Computed values

A Bi substitutional on Se (site 2 of 4) in a sheet of WMo2Se4Te2 (1 of 12 replaced) was studied in r²SCAN, where its a-axis lattice constant equals 3.416 angstrom, its unit-cell parameter b equals 17.62 angstrom, its distance between the outermost atomic planes equals 3.809 angstrom, its doped-site bond distance d_avg, averaged over the 3 nearest neighbours equals 2.885 angstrom and its relative change in area per atom equals 0.407 %.
The (1 0 0) surface of Ti3InN (C2/m, monoclinic) (t_film = 17.7 Å) was studied in GGA-PBEsol, where its work function Φ equals 3.96 eV.
Within GGA-PBEsol, NiAu2Sb6 (P-31m, trigonal) (remark: without LO-TO splitting) is found to have an ω_max(Γ) of 197 cm^-1.
Within HSE, the (0 1 0) surface of CdHg4ZnS6 (Cm, monoclinic) (t_film = 12.2 Å) is found to have an ionisation energy of 6.34 eV.
A 2D form of Mn2Ga2Se5 (P-3m1, trigonal) (1 layer thick) was studied in LDA (remark: not the ground state; doubtful), where its spin polarization P close to the Fermi level equals -4.75 %.
A neutral Hf monovacancy (14-fold site) in Hf2Pd2Cu2InGa (P-4m2, tetragonal) (pure-element reservoirs, 32-atom supercell) was studied in r²SCAN+SOC (remark: doubtful: it includes the strain energy of another functional's geometry), where its formation enthalpy equals 1.53 eV.
Within HSE, EuPtGe3 (I4mm) (remark: doubtful) is found to have a DOS near E_F (about ±0.2 eV) of 0.278 states/eV per atom and a spin polarization P close to the Fermi level of -2.26 %.
A Se substitutional on O (site 2 of 2) in six-layer hexagonal barium ruthenium trioxide (1 of 18 replaced) was studied in r²SCAN+D3(BJ)-ATM, where its substitution energy equals 4.31 eV.
Pb3Sn2Se2Te3 (R3m, rhombohedral) was studied in PET-OMat-S (machine-learned potential), where its mean atomic volume equals 32.3 Å3/atom.
Within r²SCAN, magnesium wolframate (I41/a, tetragonal) is found to have a ΔH_f of -2.55 eV/atom. In the lab, MgWO4 (monoclinic, P2/c) shows a formation enthalpy of -1533.9 kJ/mol, or -2.6496 eV/atom (298 K).
TaSnSSe3 (Pm) was studied in r²SCAN+rVV10 (remark: doubtful: it includes the strain energy of another functional's geometry), where its ΔH_f equals -0.70 eV/atom.
Within MACE-MPA-0 (machine-learned potential), a Br substitutional on Te (site 5 of 6) in Mg2Cd5STe6 (Cm, monoclinic) (1 of 12 replaced) is found to have a substitution energy of -0.18 eV.